Simulation summary

Compound, Space group, Method, Remark, Result
caesium chromium triiodide (CsCrI₃), "Pnnm, orthorhombic", r2SCAN+rVV10, -, calculated least direct gap 0.48 eV
rubidium lithium iron fluoride (RbLi₂FeF₆), "R-3, rhombohedral", r2SCAN+U, the magnetic order is undecided, largest atomic moment 4.09 μB; magnetisation 0.39 T; lead of parallel spins over the best other order 0.0 meV per magnetic atom